Computed values

crystal  space group  functional  result
LiNO₃·H₂O  P1, no. 1  vdW-DF3-opt2  energy above competing phases 12 meV/atom
Cs₂OsONI₅  I4mm, no. 107  r2SCAN+rVV10  energy above competing phases 64 meV/atom
Ca₂YS₃  P3̄m1, no. 164  r²SCAN  energy above competing phases 12 meV/atom; states at Fermi level 0.21 per eV per atom
Ba₂CdZn  Fm3̄m, no. 225  r2SCAN+rVV10  energy above competing phases 25 meV/atom
MnNi₃N  Pm3̄m, no. 221  r²SCAN  energy above competing phases 96 meV/atom; states at Fermi level 0.73 per eV per atom
ThTe  P6̄m2, no. 187  r²SCAN  energy above competing phases -53 meV/atom; states at Fermi level 0.31 per eV per atom
WOBr₃  C2/m, no. 12  r²SCAN  energy above competing phases -11 meV/atom; cohesive energy 4.06 eV/atom
NbO2(ClO2)  Cm  r2SCAN+rVV10  energy above competing phases 224 meV/atom
RhPd₃Be₄  Im3̄m, no. 229  r²SCAN  energy above competing phases -6 meV/atom; states at Fermi level 0.13 per eV per atom
Ca(IO₃)₂  P2₁, no. 4  r²SCAN  energy above competing phases 17 meV/atom
LaCoBe₂  R3m, no. 160  r2SCAN+rVV10  energy above competing phases 157 meV/atom; states at Fermi level 0.65 per eV per atom
Th₂SbN₂  I4/mmm, no. 139  r2SCAN+rVV10  energy above competing phases -28 meV/atom
SrNb2O6  Pmc21  r²SCAN  energy above competing phases 39 meV/atom
NaAlSi₂S₆  Cc, no. 9  r²SCAN  energy above competing phases 4 meV/atom
BiTaOF6  P21  r²SCAN  energy above competing phases 25 meV/atom; cohesive energy 5.07 eV/atom
WReB  Ima2, no. 46  r²SCAN  energy above competing phases 29 meV/atom; states at Fermi level 0.48 per eV per atom
Na5Li4Ta3S12  I-42m  r²SCAN  energy above competing phases 29 meV/atom
K₂NbO₃(OH)  Cm, no. 8  r²SCAN  energy above competing phases 6 meV/atom
PbLa₃BiO₄(SO₄)S₂  Cc, no. 9  r²SCAN  energy above competing phases 47 meV/atom
RbCd₂As₂H  I4mm, no. 107  r²SCAN  energy above competing phases 36 meV/atom
NbO₂F  Cc, no. 9  r2SCAN+rVV10  energy above competing phases 3 meV/atom
InSn₂F₅  P1̄, no. 2  r²SCAN  energy above competing phases 60 meV/atom
Li3PH2  Pmc21  r2SCAN+rVV10  energy above competing phases 17 meV/atom
IF₇  Pmn2₁, no. 31  r2SCAN+rVV10  energy above competing phases -107 meV/atom
BaB₂C₅  C2, no. 5  r²SCAN  energy above competing phases 16 meV/atom; cohesive energy 6.82 eV/atom
Rh₂Te₃  P3̄1m, no. 162  r²SCAN  energy above competing phases 28 meV/atom; states at Fermi level 0.72 per eV per atom
K₂CdGe₂F₁₂  P4̄, no. 81  r²SCAN  energy above competing phases 20 meV/atom
Hf₂IrSi  Amm2, no. 38  rev-vdW-DF2  energy above competing phases 62 meV/atom; states at Fermi level 0.58 per eV per atom
LiCdSb  P6₃mc, no. 186  r2SCAN+rVV10  energy above competing phases 44 meV/atom
Cu3Al  P63/mmc  r²SCAN  energy above competing phases -1 meV/atom; states at Fermi level 0.30 per eV per atom
YBr3(ClO2)2  P-1  r2SCAN+rVV10  energy above competing phases 262 meV/atom
CuCd2I5  P21/m  r2SCAN+rVV10  energy above competing phases 12 meV/atom